Q: What does HSE06 give for a Si atom (bonded to 3 O at 1.65 to 1.68 Å and 1 Si at 2.38 Å; 1.3 Å from the defect's centre; 1.5 Å into the amorphous SiO2 from the interface) at an O vacancy (charge -1; spin moment 1 μB; 0.4 Å into the amorphous SiO2 from the interface) in a stack of SiO2 on Si3N4 (remark: one small model of the interface; the carrier is trapped on other atoms nearby)?
A: The net charge on Si from ground-state IAO population analysis is 1.39 e.

Task: estimate the HSE06 result for a Si atom (bonded to 4 O at 1.56 to 1.79 Å; 3.5 Å from the defect's centre; 2.9 Å into the amorphous SiO2 from the interface) at an O vacancy (charge +2; 3.4 Å into the amorphous SiO2 from the interface) in a stack of monoclinic HfO₂(001) slab supported on non-crystalline SiO₂ (remark: one small model of the interface; atoms move off their sites).
Answer: net charge on Si from ground-state IAO population analysis 1.82 e

Task: estimate the HSE06 result for a Si atom (bonded to 4 O at 1.57 to 1.82 Å; 2.7 Å from the defect's centre; 5.3 Å into the amorphous SiO2 from the interface) at an O vacancy (charge +2; 4.3 Å into the amorphous SiO2 from the interface) in a stack of SiO2 on GaN(1-100) (remark: one small model of the interface).
Answer: net charge on Si from ground-state IAO population analysis 1.85 e

Q: What does HSE06 give for a Si atom (bonded to 1 O at 1.65 Å and 3 Si at 2.37 to 2.49 Å; 1.3 Å from the defect's centre; 0.4 Å into the Si from the Si/SiO2 interface at the channel's upper face) at an O vacancy (charge 0; 0.1 Å into the amorphous SiO2 from the Si/SiO2 interface at the channel's upper face) in a stack of Si(001)/SiO₂/Hf₀.₅Zr₀.₅O₂ stack (remark: one small model of the interface)?
A: The net charge on Si from ground-state IAO population analysis is 0.56 e.

Task: estimate the HSE06 result for a Si atom (bonded to 1 O at 1.69 Å and 3 Si at 2.34 to 2.54 Å; 1.3 Å from the defect's centre; 0.5 Å into the Si from the Si/SiO2 interface at the channel's lower face) at an O vacancy (charge 0; 0.2 Å into the Si from the Si/SiO2 interface at the channel's lower face) in a stack of Si(001)/SiO₂/HfO₂ stack (remark: one small model of the interface).
Answer: net charge on Si from ground-state IAO population analysis 0.52 e

Task: estimate the HSE06 result for a Si atom (bonded to 1 H at 1.45 Å and 3 O at 1.62 to 1.65 Å; bonded to the added H; 1.9 Å into the amorphous SiO2 from the interface) at a regular Si-Si bond with added 2 H (charge 0; 1.2 Å into the amorphous SiO2 from the interface) in a stack of SiO2 on Si(001) (remark: one small model of the interface).
Answer: net charge on Si from ground-state IAO population analysis 1.55 e

Q: What does HSE06 give for a Si atom (bonded to 3 C at 1.99 to 2.00 Å; 0.0 Å from the defect's centre; at the interface) at a Si dangling bond (backed by three C) (charge -1; at the interface) in a stack of SiO₂ on (11̄00)-oriented SiC (4H polytype) (remark: one small model of the interface)?
A: The net charge on Si from ground-state IAO population analysis is 0.30 e.

Task: estimate the HSE06 result for a Si atom (bonded to 4 Si at 2.35 to 2.37 Å; 5.6 Å from the defect's centre; 8.6 Å into the Si from the other interface) at interstitial H (charge -1; 7.4 Å into the Si from the interface) in a stack of Al2O3 on Si(001) (remark: one small model of the interface).
Answer: net charge on Si from ground-state IAO population analysis 0.00 e